DFT results

Compound, Space group, Functional, Remark, Formation energy referenced to the P-62m phases of Sc3Si5 and Sc3Sn5 [meV per atom]
Sc3Sn2Si3, P-62m, OFR2, doubtful: it includes the strain energy of another functional's geometry, 95.77
Sc3Sn3Si2, P-62m, OFR2, doubtful: it includes the strain energy of another functional's geometry, 19.40